Calculated properties

crystal & symmetry & system & theory & remark & result \\
\hline
amorphous SiO2 with 4.1 OH per nm² & - & band of the Si-O stretch of O bonded to Hf and Si (mixed with the antisymmetric Hf-O stretch of O bonded to Hf and Si; Si-O stretch of OH bonded to Si; the lower in wavenumber of 2 such; one mode per cell) at the reacting site after the step O-H* + O-HfI3* → (O)2HfI2* + HI (earlier: HfI4 binds at O-H and loses I as HI), 1.5 nm² cell & rev-vdW-DF2 & one small patch, and a learned potential made the glass; the product may have lower forms & ⟨d⟩ of the stretching bonds 1.629 Å \\
amorphous HfO$_{2}$/monolayer WSe$_{2}$ stack & - & W atom (bonded to 1 H at 1.69 Å and 5 Se at 2.51 to 2.54 Å; bonded to the added H; 3.1 Å into the monolayer WSe2 from the other interface) at a Se vacancy with added 2 H (charge 0; 2.0 Å into the monolayer WSe2 from the interface) in a stack & PBEsol ΔSCF on HSE06+D3(BJ) geometries & atoms' shifts narrowly missed their lab check; one small model of the interface & W 4f core-level binding-energy shift relative to the mean line inside the defect-free monolayer WSe$_{2}$ -0.29 eV; initial-state part of the W 4f shift (relative to the mean line inside the monolayer WSe2 without the defect) -0.33 eV; final-state (screening) part of the W 4f shift (relative to the mean line inside the monolayer WSe2 without the defect) 0.04 eV \\
HfO2 & Pca21 & Ti on Hf's site next to interstitial O, charge +1, spin 1/2, about C1 symmetry, nucleus: O with 1 Ti at 1.99 Å and 2 Hf at 2.09 to 2.12 Å, 3.34 Å from the atom with the most spin & r²SCAN on HSE06 geometries & this charge is never the stable one; the electron may be partly the host's own; in a test radical the isotropic part was over 25% off the all-electron value & isotropic hyperfine parameter a for ¹⁷O -5.36 MHz; uniaxial hyperfine constant b of the oxygen-17 nucleus (A∥ = a + 2b) -4.60 MHz \\
non-crystalline Ga$_{2}$O$_{3}$ & - & O vacancy holding one H (charge 0; as H on metal; the missing O was bonded to 3 Ga; nearest metals Ga at 1.5 Å, Ga at 1.7 Å, Ga at 2.7 Å, Ga at 2.8 Å and Ga at 3.4 Å) & r2SCAN & not checked against measurements; a learned potential made the glass; this form is never the stable one in HSE06 & standard deviation of the full EPR spectrum due to In, Ga and H hyperfine splittings 99.5 mT; standard deviation σ of the entire In, Ga and H hyperfine pattern in ESR after removing the nucleus with the largest contribution 10.5 mT; spin PR (fraction of the ~180-atom supercell) 0.033 \\
Co (cobalt) & P6$_{3}$/mmc & [-12-10]-oriented step edge on the (10-10) face, 11-fold coordinated Co atom (cutoff 2.92 Å) on the unreconstructed (20-21) vicinal surface, monolayer-high steps, 7.9 Å wide terraces with closely spaced top two planes, edge termination second lowest in PBEsol energy, with 6-fold coordinated Co as its least coordinated atom & PBEsol & - & outward relaxation perpendicular to the vicinal surface relative to the bulk-terminated position -0.05 Å; average bond length change relative to bulk -1.2 %; occupied d-band center relative to the Fermi level -2.29 eV; on-site magnetic moment m 1.58 μ_B \\
Ir (iridium) & Fm-3m & cleavage fracture on a (111) plane decorated with S_Ir substitutional defects, S coverage 3.91 atoms nm⁻² or 1 per 4 primitive 1×1 cells, no net cell charge, cleavage through a 2.22 Å interlayer gap & r²SCAN+rVV10 on r²SCAN geometries & the same calculation in r2SCAN missed its lab check & change in relaxed work of separation per S atom (bulk-to-surface segregation energy, negative if embrittling) -2.60 eV; relative change in relaxed W$_{sep}$ vs. the pure crystal -27.6 % \\
sapphire (alumina) & - & N$_\text{O}$ center, total spin moment of 0 μB in the +1 charge state and 1 μB in the 0 charge state & r2SCAN & the spin is unsure; a lower electronic state was found; one vibration describes it poorly; such barriers missed their lab check, and real ones can be far lower & classical thermal barrier for hole capture from the 1D configuration-coordinate model, starting charge state 0 0.34 eV \\
MeCpRh(CHD) + N$_{2}$O thermal ALD process for Rh on Rh(111) & - & doses: 10 Pa for 2 s then 100 Pa for 10 s, with 5 s purges, chd: 1,3-cyclohexadiene & a mean-field microkinetic model on optB88-vdW//rev-vdW-DF2 (worse than guessing on published processes) & this model missed its lab check; the model has no sink for the precursor's carbon, so any that stays limits growth & low-temperature edge of the ALD window for temperatures scanned from 50 to 400 °C 250 °C \\
non-crystalline Ga-Zn oxide of metal composition Ga:Zn = 1:5 & - & O atom (bonded to 2 Ga and 2 Zn at 1.86 to 2.17 Å), undefected host, quenched structure no. 6 & HSE06 on r²SCAN geometries & such values missed their lab check; a learned potential made the glass & ¹⁷O quadrupolar coupling constant C_Q 3.81 MHz \\
CH$_{3}$CH(CH$_{3}$)NCH$_{2}$* → CH$_{3}$CH(CH$_{3}$)NCH* + H* on the Al-terminated NiAl(100) surface & - & - & optB88-vdW//rev-vdW-DF2 & the same calculation in rev-vdW-DF2 missed its lab check & barrier height from the adsorbed reactant to the transition state 0.66 eV; energy of the activated complex relative to the reactant in the gas phase -2.19 eV \\
GaP (gallium phosphide) & - & Mn$_\text{Ga}$ center, charge 0, spin 2, about C3v symmetry, nucleus: Mn with 4 P at 2.40 to 2.42 Å, part of the defect and with the most spin & r²SCAN on HSE06 geometries & transition-metal guests' couplings missed their lab check; the orbital term is left out, and may be large & ⁵⁵Mn Fermi contact parameter -25.9 MHz; dipolar part T of the ⁵⁵Mn hyperfine interaction (A∥ = a$_{iso}$ + 2T) -8.28 MHz \\
MoSi$_{2}$ (molybdenum disilicide) & I4/mmm & freestanding NW (wire axis ∥ [110], D = 2 nm), wire stoichiometry Mo$_{36}$Si$_{70}$, 106 atoms in the 1D unit cell & PBEsol on rescaled r²SCAN geometries & functionals differ widely on its moments; its moments gain little, and may vanish with more k-points & DOS at E$_{F}$ 0.414 states/(eV atom) \\
ordered Hf$_{0.5}$Zr$_{0.5}$O$_{2}$ & Pc & H$_\text{i}$–Mg$_\text{Hf}$, total spin moment of 1 μB in the +2 charge state and 0 μB in the +1 charge state, with a metastable structure in the +1 charge state & DD-r²SCAN & the host also self-traps holes; from an extrapolated curve; such barriers missed their lab check, and real ones can be far lower & classical thermal barrier for hole capture from the 1D configuration-coordinate model, starting charge state +1 0.02 eV; Marcus hole-capture barrier, q = +1 0.03 eV \\
amorphous In-Ga-Zn oxide (In:Ga:Zn = 4:1:1) & - & In atom (bonded to 6 O at 2.09 to 2.24 Å), defect-free, quenched sample 6 & HSE06 on r²SCAN geometries & such values missed their lab check, which had only other elements; a learned potential made the glass & C_Q (e²qQ/h) of ¹¹⁵In 77 MHz \\
amorphous In-Ga-Zn-O (In:Ga:Zn = 5:1:6) & - & In atom (bonded to 5 O; 3.86 Å from the defect) at interstitial H (charge +1; as a hydroxyl; nearest metals Zn at 2.4 Å, Ga at 2.6 Å, Zn at 2.6 Å, Zn at 2.7 Å and In at 2.8 Å) & HSE06 on r²SCAN geometries & such values missed their lab check, which had only other elements; a learned potential made the glass & C_Q (e²qQ/h) of ¹¹⁵In -273 MHz \\
amorphous In-Ga oxide (In:Ga = 3:1) & - & O atom (bonded to 2 In and 2 Ga; 3.93 Å from the defect) at an O vacancy (charge 0; the missing O was bonded to 4 In; nearest metals In at 1.8 Å, In at 2.0 Å, In at 2.4 Å, In at 2.6 Å and In at 3.3 Å) & r2SCAN & such values missed their lab check; a learned potential made the glass; it may ionize in a larger cell & ¹⁷O quadrupolar coupling constant C_Q 3.17 MHz; asymmetry parameter of the nuclear quadrupole interaction 0.49 \\
reaction Ru(chd)(CO)3(g) + 2 O2(g) → Ru(s) + C6H6(g) + 3 CO2(g) + H2O(g) & - & chd: 1,3-cyclohexadiene & r²SCAN+rVV10//rev-vdW-DF2 & this method missed its lab check, putting depositions too far uphill & E$_{elec}$(products) − E$_{elec}$(reactants) -9.28 eV; reaction Gibbs energy at 200 °C with all gaseous species at partial pressures of 1 bar -10.35 eV; reaction Gibbs energy at 300 °C with all gaseous species at partial pressures of 1 bar -10.57 eV; reaction Gibbs energy at 400 °C with all gaseous species at partial pressures of 1 bar -10.80 eV \\
non-crystalline Ga-Zn oxide of metal composition Ga:Zn = 1:1 & - & O atom (neighbours Ga at 1.81 Å (which has 4 O), Ga at 1.84 Å (4 O), Zn at 2.16 Å (4 O)), defect-free quenched configuration #1, spectral broadening 1 eV, measured ZnO peak used as the energy calibration standard & r²SCAN with a full core hole & such values missed their lab check; a learned potential made the glass & O K-edge absorption onset at a cross section of 0.25 Mb 532.19 eV; O K-edge absorption centroid position in the 528–548 eV window 538.65 eV; O K-edge XAS peak position (1st of 4 peaks) 534.8 eV; E$_{peak}$ (O K-edge XAS, 2nd of 4 peaks) 537.1 eV; hν at O K-edge XAS peak 3 of 4 544.7 eV; location of the 4th of 4 maxima in the O K-edge absorption cross-section 547.1 eV \\
hexagonal lanthanum oxide & - & V$_\text{O}$–Al$_\text{La}$, charge -2, spin 1, on the O site with 4 La at a mean 2.39 Å, about C1 symmetry, nucleus: La with 7 O at 2.32 to 2.73 Å, 6.76 Å from the atom with the most spin & r²SCAN on HSE06 geometries & hardly checked against measurements for such a metal; the ground state is unsure; probably depends on the cell's size; the orbital term is left out, and may be large; the isotropic part lacks core polarization & isotropic part of the ¹³⁹La hyperfine tensor 15.3 MHz; ¹³⁹La dipolar hyperfine term A$_{dip}$ (A∥ = A$_{iso}$ + 2A_dip) -0.32 MHz \\
diamond cubic Si & Fd-3m & Au on Si's site next to Sb on Si's site, charge -1, spin 1/2, about Cs symmetry, nucleus: Au with 3 Si at 2.35 to 2.37 Å and 1 Sb at 2.64 Å, part of the defect and with the most spin & HSE06 & transition-metal guests' couplings missed their lab check; the orbital term is left out, and may be large & isotropic part of the ¹⁹⁷Au hyperfine tensor -41.5 MHz; b(¹⁹⁷Au) (A$_{∥}$ = A$_{iso}$ + 2b) 20.4 MHz \\
quartz-type germanium dioxide & - & Si$_\text{Ge}$–Al$_\text{Ge}$, charge +1, spin 1, about C1 symmetry, nucleus: O with 1 Si at 1.70 Å and 1 Al at 1.82 Å, 2.87 Å from the atom with the most spin & DD-PBE0 on HSE06 geometries & - & isotropic hyperfine parameter a for ¹⁷O -28.1 MHz; uniaxial hyperfine constant b of the oxygen-17 nucleus (A∥ = a + 2b) -63.7 MHz; ¹⁷O quadrupole coupling constant -13.9 MHz; ∫(ρ↑ − ρ↓) dV over the atom's Voronoi cell 0.841 electrons \\
β-Si$_{3}$N$_{4}$(0001) termination carrying 6.0 NH$_{2}$ + 6.0 NH per nm² & - & adsorbed product of the step N-H* + NiCp2 → N-Ni(C5H5)* + CpH, surface concentration Γ = 0.67 nm⁻² & r²SCAN on r²SCAN+rVV10 geometries & the product may have lower forms & vacuum level with the adsorbate relative to that of the adsorbate-free surface 0.87 eV \\
non-crystalline Ga-Zn oxide of metal composition Ga:Zn = 1:2 & - & O atom (neighbours Ga at 1.84 Å (which has 4 O), Zn at 1.87 Å (4 O), Zn at 1.99 Å (4 O); 2.63 Å from the defect) at an O vacancy (charge +2; the missing O was bonded to 1 Ga and 2 Zn; nearest metals Zn at 2.1 Å, Ga at 2.5 Å, Zn at 2.5 Å, Ga at 2.6 Å and Ga at 3.7 Å) & r²SCAN with half a core hole & such values missed their lab check; a learned potential made the glass & ΔE$_{onset}$ (O K-edge XAS, relative to the same atom without the defect) 0.14 eV; change in oxygen K-edge X-ray absorption centroid energy from that of the same atom without the defect -0.12 eV \\
TaSi$_{2}$ (tantalum disilicide) & P6$_{2}$22 & free-standing (0001) slab, 0.87 nm thick,, 4-atomic-layer film with current flowing along [11-20] at 300 K & r2SCAN & not checked against measurements & G$_{ball}$/W (ΔE$_{F}$ = -0.2 eV) 6.64 G₀/nm; G$_{ball}$/W (ΔE$_{F}$ = -0.1 eV) 6.33 G₀/nm; G$_{ball}$/W (ΔE$_{F}$ = +0.1 eV) 6.84 G₀/nm; G$_{ball}$/W (ΔE$_{F}$ = +0.2 eV) 6.37 G₀/nm \\
H_i in a-In-W-O (In:W = 5:1) & - & realization no. 3 of the 165-atom cell & HSE06 (relaxed in HSE06) + transition-state theory with r²SCAN prefactors & a learned potential made the glass; the activation energy is too high, to judge by measurements on In-Ga-Zn oxides & log10 of the effective defect diffusivity in cm²/s at 100 °C, Fermi level at the conduction band minimum, including trapping at charge -1 -16.7; log10 of the effective defect diffusivity in cm²/s at 200 °C, Fermi level at the conduction band minimum, including trapping at charge -1 -13.5; log10 of the effective defect diffusivity in cm²/s at 300 °C, Fermi level at the conduction band minimum, including trapping at charge -1 -11.5; log10 of the effective defect diffusivity in cm²/s at 400 °C, Fermi level at the conduction band minimum, including trapping at charge -1 -10.1 \\
initially bare Mo(100), then modified (added Cl: 20.2 per nm²) & - & recoil ejection of Cl from the surface, kick along the outward normal to the Cl atom, which has 1 Cl-Mo bond to the surface and lies 2.27 Å below the highest atom, 0.79 nm² cell at 0 K, one trajectory after a recoil of 5.484 eV & r²SCAN molecular dynamics & - & kinetic energy of Cl along the surface normal at t = 80.87 fs 2.16 eV; kinetic energy of Cl along the surface normal at t = 96.6 fs 1.75 eV; kinetic energy of Cl along the surface normal at t = 113.69 fs 1.42 eV; kinetic energy of Cl along the surface normal at t = 132.02 fs 1.20 eV; kinetic energy of Cl along the surface normal at t = 151.3 fs 1.07 eV \\
N(CH$_{3}$)$_{2}$ transfer from adsorbed Al(N(CH$_{3}$)$_{2}$)Cl to the Al/Ru-terminated RuAl(110) surface leaving adsorbed AlCl & - & - & rev-vdW-DF2 & this method puts whole depositions too far uphill & reaction energy with each species adsorbed separately 0.28 eV \\
monoclinic ZrO$_{2}$(001) hydroxylated to 7.5 bridged OH groups/nm² & - & C atom (in C5H7O2; bonded to 3 H and C; one of 2 alike) of reacted acetylacetone (enol) (split into C5H7O2 (on Zr) and H (on O)), surface concentration Γ = 0.93 nm⁻² & r²SCAN ΔSCF on r²SCAN+rVV10 geometries & its lab check passed, but had no case like this; other products may be lower & BE(C 1s) relative to E$_{vac}$ of the surface prior to adsorption (single-line experimental calibration) 289.80 eV \\
W substituting for Al at the coincidence interface of Al-terminated θ-CuAl2(001) with Ti(0001) & - & one solute atom per 1.08 nm², matched at 3:15 surface cells, rotated by 15°, Ti strained by 0.1% and -3.6% & PBEsol & the same calculation in r2SCAN missed its lab check; an idealized interface, with no sites tried inside the Ti; the partner has distorted; the interface was relaxed in a higher electronic state; the conductor would break within itself first; the fracture surfaces are metastable & effect of solute on work of separation, per solute atom, Rice-Wang (positive = cohesion-enhancing, negative = embrittling), CuAl$_{2}$-side fracture surface carrying the solute 0.98 eV \\
antipolar Pbca Hf$_{0.5}$Zr$_{0.5}$O$_{2}$ co-doped with 6.25% Al and 3.12% Ti on the cation sublattice and charge-compensated by 1.56% vacancies on the O sublattice & - & σ = 0, single SQS configuration, Zr$_{15}$Hf$_{14}$Al$_{2}$TiO$_{63}$ & HSE06 on r²SCAN+rVV10 geometries & not checked against measurements & energy relative to the polar o-phase (Pca2_1) 8.7 meV per formula unit \\
orthorhombic perovskite lead zirconate & Pbam & Ag$_\text{Zr}$ center, μ$_{i}$ = μ$_{i}$(pure element) for every species & r²SCAN with HSE06 band edges & not checked against measurements & energy of defect formation with the Fermi level at the gap centre 9.69 eV; q minimizing the formation energy E$_{f}$(q) at E$_{F}$ = E$_{g}$/2 above the VBM -3 e \\
TiSi & Pnma & He migration by the interstitial mechanism & PBEsol on rescaled r²SCAN geometries & not checked against measurements & diffusion barrier along [010] without ZPE correction 0.33 eV; activation energy for migration parallel to [010] including r2SCAN zero-point energy 0.34 eV \\